formula  symmetry  theory  formation energy [eV/atom]
InBaSr2  P4mm  MS1  -0.26